Na migration by the interstitial mechanism in Y3Al5O12 (Ia-3d) (garnet, charge +1) was studied in DFT (r2SCAN), where its migration barrier along [1 -1 1] equals 0.43 eV and its upper bound on the 3D migration barrier equals 0.72 eV. Within r²SCAN on a learned potential's paths, Al migration by the vacancy mechanism in Al2(CN2)3 (R-3c) (charge: 3, path: the easiest) is found to have a migration barrier E<sub>m</sub> of 1.69 eV. Within RPA+ on r²SCAN's orbitals, migration of the boron interstitial in aluminium arsenide (AlAs) (zinc-blende, q=+1) is found to have a ΔE<sub>m</sub> for three-dimensional migration of 0.42 eV. Within DFT (r2SCAN), V<sub>C</sub>-mediated B<sub>C</sub> diffusion in carbon (C) (diamond-cubic, q=-2, unpaired electrons: 1) (remark: this method missed its lab check) is found to have a ΔE<sub>m</sub> for three-dimensional migration of 3.53 eV. Ta migration by the interstitial mechanism in ZrO2 (monoclinic, charge +5) was studied in hybrid DFT (HSE06) (remark: The lowest form's or the saddle's largest moves, in the smaller cell and then in HSE06, add up to over 0.8 Å, so HSE06's value is less sure; In earlier runs, with structures that HSE06 relaxed itself, its barrier was 2.10 eV, so r2SCAN's may not suit this or the later methods; this method missed its lab check), where its migration barrier along [1 0 1] equals 1.97 eV. Migration of the zinc interstitial in hafnium zirconate (HfZrO<sub>4</sub>) (ordered ferroelectric, q=+2) was studied in hybrid DFT (HSE06) (remark: this method missed its lab check), where its migration barrier along [1 0 0] equals 1.62 eV. Migration of the indium interstitial in aluminium oxide (Al<sub>2</sub>O<sub>3</sub>) (C2/m) (θ-phase, q=+1) was studied in DFT (r2SCAN), where its migration barrier along [0 1 0] equals 1.03 eV, its upper bound on the migration barrier in the (1 0 0) plane equals 2.71 eV and its upper bound on the 3D migration barrier equals 2.80 eV. Migration of the aluminum interstitial in indium monophosphide (InP) (zinc-blende, q=+3) was studied in RPA+ on r²SCAN's orbitals, where its ΔE<sub>m</sub> for three-dimensional migration equals 1.59 eV.